Computed values

Compound & Space group & Case & Method & Remark & Result \\
\hline
MgZnSe2 & P-4m2 & Mg-site As (As_Mg), chemically ordered alloy & HSE06 & - & maximum stable charge state 2 e; lowest stable charge state q -1 e \\
cubic strontium titanium trioxide & Pm-3m & Sr-site Co (Co_Sr) & HSE06 & a charge may not be stable; this method missed its lab check & maximum stable charge state 3 e \\
YAl3N4 & Cm & Y-site Er (Er_Y), chemically ordered alloy & DD-RSH-CAM & - & maximum stable charge state 1 e; lowest stable charge state q 0.00 e \\
Bi3SbTe6 & R-3m & Ag in an interstitial position (Ag_i), chemically ordered alloy & DD-RSH-CAM & a lower state may be missing; this method missed its lab check & maximum stable charge state 1 e; lowest stable charge state q 0.00 e \\
MgZn3Se4 & P-43m & Mg-site Sb (Sb_Mg), chemically ordered alloy & r²SCAN with HSE06 band edges & a charge may not be stable & maximum stable charge state 3 e \\
rhombohedral BaTiO3 & R3m & Si on O's site & r²SCAN with HSE06 band edges & a further charge may be stable & maximum stable charge state 6 e; lowest stable charge state q 0.00 e \\
GaAl7N8 & Cm & Pd in an interstitial position (Pd_i), chemically ordered alloy & DD-RSH-CAM & a lower state may be missing; a charge may not be stable; a further charge may be stable; this method missed its lab check & maximum stable charge state 4 e \\
cubic zinc telluride & - & Zn-site Sc (Sc_Zn) & r²SCAN+rVV10 with HSE06 band edges & this method missed its lab check & maximum stable charge state 1 e; lowest stable charge state q -1 e \\
diarsenic triselenide (As2Se3) & C2/m & Se-site Bi (Bi_Se), 4i Wyckoff site, 3 As neighbours, mean distance 2.58 Å & r²SCAN+rVV10 with HSE06 band edges & a charge may not be stable; this method missed its lab check & maximum stable charge state 3 e \\
MgZn7Se8 & F-43m & Cl in an interstitial position (Cl_i), chemically ordered alloy & HSE06 & a lower state may be missing; this method missed its lab check & maximum stable charge state 1 e; lowest stable charge state q -1 e \\
GaAlSb2 & P-4m2 & Ga-site Ti (Ti_Ga), chemically ordered alloy & r²SCAN+rVV10 with HSE06 band edges & this method missed its lab check & maximum stable charge state 1 e; lowest stable charge state q -1 e \\
Al8SbAs7 & F-43m & Na on Al's site, an ordered alloy, on the 16e site with 4 As neighbours at a mean 2.48 Å & r²SCAN with HSE06 band edges & a further charge may be stable & maximum stable charge state 0.00 e; lowest stable charge state q -2 e \\
germanium-I & - & Li substitutional (Li_Ge) & HSE06 & a further charge may be stable; this method missed its lab check & maximum stable charge state 0.00 e \\
Ge4Se3S & P-1 & interstitial Li, an ordered alloy & HSE06 & a lower state may be missing; this method missed its lab check & maximum stable charge state 1 e; lowest stable charge state q 0.00 e \\
Ga3AlP4 & P-43m & Al-site Cr (Cr_Al), chemically ordered alloy & r²SCAN with HSE06 band edges & this method missed its lab check & maximum stable charge state 1 e \\
Dy2O3 & Ia-3 & interstitial Ar & r²SCAN with HSE06 band edges & the carriers may be the host's own; a lower state may be missing; a further charge may be stable & maximum stable charge state 0.00 e; lowest stable charge state q -1 e \\
MgZnO2 & Pmc21 & Mg-site Rh (Rh_Mg), chemically ordered alloy & HSE06 & - & maximum stable charge state 3 e; lowest stable charge state q 0.00 e \\
ZrO2 & P42/nmc & La on Zr's site & HSE06 & not checked against measurements & maximum stable charge state 1 e; lowest stable charge state q -1 e \\
rhombohedral dibismuth tritelluride & R-3m & N in an interstitial position (N_i) & r²SCAN+rVV10 with HSE06 band edges & a lower state may be missing; this method missed its lab check & maximum stable charge state 0.00 e; lowest stable charge state q -1 e \\
hafnon (hafnium(IV) silicate) & - & Si-site Nb (Nb_Si) & HSE06 & a further charge may be stable; this method missed its lab check & maximum stable charge state 1 e \\
Ge4SeS3 & P-1 & Ge-site Pd (Pd_Ge), ordered alloy, 2i site coordinated by 2 S and 1 Se, mean distance 2.48 Å & r²SCAN+rVV10 with HSE06 band edges & - & maximum stable charge state 0.00 e; lowest stable charge state q -2 e \\
InAlP2 & P-4m2 & Al-site Sb (Sb_Al) & r²SCAN with HSE06 band edges & - & maximum stable charge state 2 e; lowest stable charge state q -1 e \\
Al2SbAs & P-4m2 & H on As's site, an ordered alloy & DD-RSH-CAM & a lower state may be missing; a further charge may be stable & maximum stable charge state 2 e \\
lead zirconate titanate 50/50 (Pb2ZrTiO6) & R3m & Zr-site Ru (Ru_Zr) & r²SCAN with HSE06 band edges & - & maximum stable charge state 4 e \\